First-principles data

GGA-PBEsol run on silicon replacing nickel at a Σ5 (210)[001] symmetrical tilt boundary in CsCl-structured NiAl, 1.36 solute atoms per nm² (remark: not checked against measurements) finished: ΔE_seg, most stable site, referenced to the like site in bulk NiAl (negative for binding) = -1.29 eV